## single Cu adatom at a triangular-microfacet step edge (B step) on the (0001) face of Ru
transition-state theory on PBEsol results
remark: the same calculation in r2SCAN+rVV10 missed its lab check on barriers
intralayer hop rate per path on the terrace, 25 °C: 1.2e+10 s⁻¹
intralayer hop rate per path on the terrace, 100 °C: 3.3e+10 s⁻¹

## single Cu adatom at an Ge-substituted B-type step of Cu(111), with every second edge atom replaced by Ge
transition-state theory on RPBE with r2SCAN+rVV10's prefactor results
remark: the same calculation in r2SCAN+rVV10 missed its lab check on barriers; the added element's arrangement is assumed; only a scale, as the barrier is under 3 kT
intralayer hop rate per path on the terrace, 250 °C: 2.2e+11 s⁻¹
intralayer hop rate per path on the terrace, 400 °C: 3.7e+11 s⁻¹

## single Rh adatom at an A-type step on Rh(111) with Ni in every other edge site
transition-state theory on r2SCAN+rVV10 with PBEsol's prefactor results
remark: this method missed its lab check on barriers; the slab's magnetism may be an artefact; the added element's arrangement is assumed; only a scale, as the barrier is under 3 kT
intralayer hop rate per path on the terrace, 400 °C: 1.5e+11 s⁻¹

## Ag/Mo(110), single adatom at a close-packed step
transition-state theory on PBEsol with r2SCAN+rVV10's prefactor results
remark: the same calculation in r2SCAN+rVV10 missed its lab check on barriers
intralayer hop rate per path on the terrace, 25 °C: 6e+08 s⁻¹
intralayer hop rate per path on the terrace, 100 °C: 2.5e+09 s⁻¹
intralayer hop rate per path on the terrace, 250 °C: 1.2e+10 s⁻¹
intralayer hop rate per path on the terrace, 400 °C: 2.9e+10 s⁻¹